At the PBE+D3(BJ) level, ordered Cd0.5Zn0.5Se0.5Te0.5(11-20) surface (space group P3m1) (8.7 Å thick film) (remark: doubtful: it includes the strain energy of another functional's geometry) shows a surface energy of 0.39 J/m2.
At the DFT-LDA level, Ni2In3 (space group P-3m1) shows a density of states within about 0.4 eV of the Fermi level of 0.366 states/eV per atom.